DFT results

strained H:Si(001)-2×1 (ε∥ = −3.0%), neutral S atom on Si's site, 2.22 nm² cell
functional: HSE06-D3(BJ)//r²SCAN+rVV10
remark: r2SCAN+rVV10 missed its lab check; a carrier lies partly on the slab's underside; includes a rearrangement of the surface; its electronic state is in doubt; the dopant has lost some of that site's bonds
segregation energy from the ninth atomic layer to the fourth atomic layer (between the dimer rows) (negative if favourable): -0.09 eV